Compound & Space group & Case & Functional & Remark & Result \\
\hline
copper molybdenum sulfide Cu$_{2}$MoS$_{4}$ & P$\bar{4}$2m, no. 111 & H interstitial defect & DD-RSH-CAM & - & transition level above valence band (+1/0) 0.99 eV; transition level below conduction band (+1/0) 1.27 eV \\
2H-MoTe$_{2}$ & - & Nb atom occupying a Mo lattice site, in the growth environment that most promotes this defect & r2SCAN+rVV10 with HSE06 band edges & - & formation energy with Fermi level at valence band top (charge 0) 0.37 eV; formation energy with Fermi level at valence band top (charge -1) 0.45 eV \\
InAsS$_{3}$ & Pnma, no. 62 & antisite S on the As sublattice, in the growth environment that most promotes this defect & r2SCAN+rVV10 with HSE06 band edges & - & formation energy with Fermi level at valence band top (charge +1) 0.20 eV; formation energy with Fermi level at valence band top (charge 0) 0.92 eV; formation energy with Fermi level at valence band top (charge -1) 1.73 eV \\
niobium gallium carbide Nb$_{3}$GaC & Cmcm, no. 63 & (010) slab, terminated by Ga over 2 Nb & DFT (r2SCAN) & - & work function 4.56 eV \\
LiAlSi2O6 & C2/c & interstitial H, in the growth that favours it most & r2SCAN with HSE06 band edges & - & formation energy with Fermi level at valence band top (charge +1) -2.14 eV; formation energy with Fermi level at valence band top (charge -1) 7.63 eV \\
barium zirconium nitride BaZrN$_{2}$ & P4/nmm, no. 129 & Al atom occupying a Zr lattice site & r2SCAN with HSE06 band edges & - & emission width at 300 K (electron capture at charge 0) 0.41 eV \\
Ho2ZnS4 & Pnma & (001) surface, ending in Zn over half a plane of S, S and 4 Ho, from the bulk band edges & hybrid DFT (HSE06) & 4f levels left out & electron affinity 3.36 eV \\
KCrV2O7 & P2/c & (11-2) surface, ending in half a plane of O over half a plane of O and O & r2SCAN+U & - & moment within spheres of topmost atoms (Cr) 2.30 μB \\
CdPtGeO5 & C2/c & Cd on Pt's site & DD-RSH-CAM & further charges may be stable & transition level above valence band (-1/-2) 1.48 eV; transition level below conduction band (-1/-2) 1.93 eV \\
LaSb$_{3}$Te$_{6}$ & P2$_{1}$/m, no. 11 & Mg atom occupying a La lattice site, in the growth environment that most promotes this defect & r2SCAN+rVV10 with HSE06 band edges & - & formation energy with Fermi level in mid gap 0.53 eV \\
Mg2GaPN4 & Pmn21 & Mg on Ga's site & r2SCAN with HSE06 band edges & further charges may be stable & unpaired electrons (charge 0) 1; unpaired electrons (charge -1) 0.00 \\
strontium lanthanum platinum oxide Sr$_{2}$LaPtO$_{6}$ & P2$_{1}$/c, no. 14 & (010) slab, terminated by O over O and Sr & DFT (r2SCAN) & - & work function 5.09 eV \\
Ga$_{0.754}$Al$_{0.246}$P & F$\bar{4}$3m, no. 216 & random alloy & hybrid DFT (HSE06) & - & calculated band gap with spin-orbit coupling 2.26 eV; least direct gap at the points calculated 3.07 eV; calculated gap bowing 0.06 eV \\
potassium manganese oxide K$_{3}$Mn$_{2}$O$_{8}$ & R$\bar{3}$m, no. 166 & (01$\bar{1}$2) slab, terminated by O over K & DFT (r2SCAN) & - & moment within spheres of topmost atoms (Mn) 0.33 μB \\
LaInGeS$_{4}$ & P2$_{1}$, no. 4 & Sb atom occupying a Ge lattice site, in the growth environment that most promotes this defect & r2SCAN+rVV10 with HSE06 band edges & - & formation energy with Fermi level in mid gap 1.06 eV \\
europium cobalt arsenide EuCo$_{2}$As$_{2}$ & I4/mmm, no. 139 & (001) slab, terminated by As over 2 Co & DFT (r2SCAN) & - & work function 4.94 eV \\